Crystal	Space group	System	Theory	Remark	Result
CuAl2	I4/mcm	antisite disorder, long-range order parameter 0.89, where 1 is ordered and 0 random	GGA-PBEsol	-	density of states at the Fermi level 0.33 states/(eV atom); energy above the perfect crystal 0.032 eV/atom
cubic Al₃Sc	Pm3̄m, No. 221	oxygen atoms inserted at random interstitial positions, 12.0 for every 100 atomic sites of the perfect crystal	GGA-PBEsol	-	density of states at the Fermi level 0.37 states/(eV atom)
tetragonal Mo₂N	I4₁/amd, No. 141	freestanding [100]-oriented nanowire, 0.57 nm in diameter,, 9 atoms/cell, cell formula Mo₆N₃	r²SCAN	partly reconstructed from the ideal cut; magnetic here, unlike the bulk, perhaps spuriously	density of states at the Fermi level (broadened, with the Fermi level inside its gap) 0.0236 states/(eV atom)
orthorhombic Ni₂Si	Pnma, No. 62	freestanding [001]-oriented nanowire, 0.64 nm in diameter,, 21 atoms/cell, cell formula Ni₁₄Si₇	r²SCAN	-	density of states at the Fermi level (broadened, with the Fermi level inside its gap) 0.396 states/(eV atom)
cubic RuAl	Pm3̄m, No. 221	random distribution of Ru on the Al sublattice, 6.1 defects per 100 lattice sites, i.e. 12% of the Al sublattice	GGA-PBEsol	run without spin, though such a defect may be magnetic	density of states at the Fermi level 0.91 states/(eV atom)
Rh	Fm-3m	randomly placed P atoms on Rh sites, 2.9 per 100 lattice sites	r2SCAN on PBEsol geometries	-	density of states at the Fermi level 1.1 states/(eV atom)
cubic CoSi₂	Fm3̄m, No. 225	substrate-free layer, 0.71 nm thick, parallel to the (100) plane, 5 atomic layers, Si-terminated on both sides, ordered O adlayer of 7.1 atoms/nm² on the top surface	RPBE on rescaled r2SCAN geometries	-	density of states at the Fermi level (per atom of the conductor) 0.459 states/(eV atom)
tetragonal Al₃Ti	I4/mmm, No. 139	freestanding [110]-oriented nanowire, 0.61 nm in diameter,, D022 structure, 10 atoms per repeat, as Al7Ti3	r²SCAN	magnetic here, unlike the bulk, perhaps spuriously	density of states at the Fermi level 0.381 states/(eV atom)
cubic NiSi₂	Fm3̄m, No. 225	substrate-free layer, 0.93 nm thick, parallel to the (111) plane, 9-atomic-layer slab, Si-terminated on both sides, unrelaxed spacing of 0.78 Å to the subsurface Ni layer	RPBE on rescaled r2SCAN geometries	-	density of states at the Fermi level 0.412 states/(eV atom)
hexagonal Ru	P6₃/mmc, No. 194	freestanding [21̄1̄0]-oriented nanowire, 0.8 nm in diameter,, 10 atoms per period	PBEsol on rescaled r2SCAN geometries	functionals differ widely on its moments	density of states at the Fermi level 1.54 states/(eV atom)
cubic NiAl	Pm3̄m, No. 221	freestanding [110]-oriented nanowire, 1.15 nm in diameter,, 36 atoms/cell, cell formula Al₁₈Ni₁₈	RPBE on rescaled r2SCAN geometries	functionals differ widely on its moments; its moments gain little, and may vanish with more k-points	density of states at the Fermi level 0.779 states/(eV atom)
TiSi	Pnma	free-standing 1.09 nm thick (010) film, 6 atomic layers	PBEsol on rescaled r2SCAN geometries	-	density of states at the Fermi level 0.592 states/(eV atom)
amorphous phase of Rh₈₀O₂₀	-	melted and then quenched	r2SCAN on PBEsol geometries	a learned potential made the glass	density of states at the Fermi level 1.2 states/(eV atom)
cubic Al₃Zr	Pm3̄m, No. 221	random distribution of Zr on the Al sublattice, 5.8 defects per 100 lattice sites, i.e. 8% of the Al sublattice	r2SCAN on PBEsol geometries	-	density of states at the Fermi level 0.39 states/(eV atom)
cubic Al	Fm3̄m, No. 225	boron atoms inserted at random interstitial positions, 5.8 for every 100 atomic sites of the perfect crystal	GGA-PBEsol	-	density of states at the Fermi level 0.39 states/(eV atom)
hexagonal VSi₂	P6₂22, No. 180	Si lattice sites left vacant at random, 12.2 defects per 100 lattice sites, i.e. 18% of the Si sublattice	LDA on PBEsol geometries	the lattice partly rebuilt itself on relaxing; a cell changed shape, which a film might not allow	density of states at the Fermi level 0.62 states/(eV atom)
cubic Pt	Fm3̄m, No. 225	freestanding [100]-oriented nanowire, 1.48 nm in diameter,, 45 atoms per period	PBEsol + non-self-consistent spin-orbit coupling	-	density of states at the Fermi level 1.88 states/(eV atom)
Mo	Im-3m	free-standing 0.67 nm thick (110) film, 3 atomic layers, with 7.1 H atoms/nm² adsorbed in an ordered layer on the top face	PBEsol on rescaled r2SCAN geometries	-	density of states at the Fermi level (per atom of the conductor) 0.979 states/(eV atom)
cubic Co	Fm3̄m, No. 225	substrate-free layer, 1.4 nm thick, parallel to the (111) plane, 7-atomic-layer-thick film	GGA-PBEsol	-	density of states at the Fermi level 1.42 states/(eV atom)
hexagonal Ti₃Al	P6₃/mmc, No. 194	chemical (antisite) disorder, degree of long-range order η = 0.00, 1 for perfect order, 0 for a random alloy	r2SCAN on PBEsol geometries	-	density of states at the Fermi level 0.84 states/(eV atom); energy above the perfect crystal 0.108 eV/atom
tetragonal TaAs	I4₁md, No. 109	freestanding [110]-oriented nanowire, 0.43 nm in diameter,, 4 atoms/cell, cell formula Ta₂As₂	RPBE on rescaled r2SCAN geometries	-	density of states at the Fermi level 0.600 states/(eV atom)
hexagonal Al₅W	P6₃22, No. 182	chemical (antisite) disorder, degree of long-range order η = -0.01, 1 for perfect order, 0 for a random alloy	GGA-PBEsol	a cell changed shape, which a film might not allow	density of states at the Fermi level 0.44 states/(eV atom); energy above the perfect crystal 0.151 eV/atom
cubic Au	Fm3̄m, No. 225	substrate-free layer, 0.62 nm thick, parallel to the (100) plane, 3-atomic-layer-thick film	PBEsol on rescaled r2SCAN geometries	-	density of states at the Fermi level 0.310 states/(eV atom)
tetragonal WSi₂	I4/mmm, No. 139	substrate-free layer, 1.36 nm thick, parallel to the (110) plane, 6-atomic-layer-thick film	PBEsol + non-self-consistent spin-orbit coupling on rescaled r2SCAN geometries	-	density of states at the Fermi level 0.518 states/(eV atom)